Calculated properties

crystal  space group  system  functional  remark  smallest-magnitude principal value of the ¹⁷⁷Hf hyperfine tensor [MHz]  hafnium-177 hyperfine interaction tensor eigenvalue with the middle absolute value [MHz]  ¹⁷⁷Hf principal hyperfine coupling constant (largest in magnitude) [MHz]
monoclinic HfO₂  -  nearest-neighbor Ti_Hf–Liᵢ pair, charge 0, spin 1/2, about C1 symmetry, nucleus: Hf with 7 O at 2.04 to 2.25 Å, 3.37 Å from the atom with the most spin  HSE06 hybrid DFT  hardly checked against measurements for such a metal; the isotropic part lacks core polarization  5.96  6.36  6.76
ordered Hf₀.₅Zr₀.₅O₂  Pc  nearest-neighbor Ta_Hf–Hᵢ pair, polar orthorhombic phase, Hf and Zr in alternate (001) planes, charge -1, spin 1/2, about C1 symmetry, nucleus: Hf with 7 O at 2.09 to 2.33 Å and 1 H at 2.44 Å, 3.43 Å from the atom with the most spin  HSE06 hybrid DFT  hardly checked against measurements for such a metal; the isotropic part lacks core polarization  2.04  -2.27  -3.44